chalcopyrite copper indium sulfide(110), 3.9 Å film
functional: PBE
E_surf: 0.32 J/m²

In₂Ga₂AlP₅(112̄0) (R3m), 6.0 Å film
functional: PET-OMAD-S (machine-learned potential)
E_surf: 0.81 J/m²

B1 niobium monocarbide(001), 13.3 Å film
functional: r²SCAN
remark: doubtful: it includes the strain energy of another functional's geometry
E_surf: 1.44 J/m²
observed: NbC (Fm-3m): mean surface energy = 2.35 J/m²

bcc niobium(110), 18.7 Å film
functional: r²SCAN
remark: doubtful: it includes the strain energy of another functional's geometry
E_surf: 2.21 J/m²
observed: Nb (Im-3m): mean surface energy = 2.1 J/m² (high temperature, near melting point)